Computed values

Formula, Space group, System, Method, Median free path (heat carriers) [nm], Median speed (heat carriers) [km/s], Median lifetime (heat carriers) [ps]
Ga2Se2S, Cc, at 600 K, r2SCAN, 46, 2.0, 20
IrSe2F, #12, at 300 K, r2SCAN, 78, 2.2, 32
Mn2V3O8, #12, at 600 K, r2SCAN+U, 12, 3.9, 2.7
Ti2Ni2GaBi, #122, at 600 K, r2SCAN, 42, 2.8, 12
CuInSiS4, #82, at 300 K, r2SCAN, 150, 2.5, 50
SrRuVO6, #143, at 300 K, r2SCAN, 21, 2.9, 7.5
Mg2HfO4, #227, at 300 K, r2SCAN, 150, 3.7, 33
ZnBeS2, R3m, at 600 K, r2SCAN, 47, 3.4, 13
PbFCl-type TbOCl, -, at 300 K, r2SCAN, 11, 2.5, 4.7
Mg6Se5S, C2/m, at 300 K, r2SCAN, 42, 3.3, 14
Ba2YFe3O8, #123, at 300 K, r2SCAN+U, 16, 3.1, 6.5
SrRuN3, #10, at 600 K, r2SCAN, 7.5, 2.6, 2.5